yuanjiangite (AuSn), (10-10)-oriented surface, 7.6 Å thick by PET-MAD-S 1.6 (machine-learned potential) → γ_surf 0.67 J/m^2
sodium cuprate(III) (space group C2/m), (0 1 0)-oriented surface, 4.2 Å thick by PBE → γ_surf 1.97 J/m^2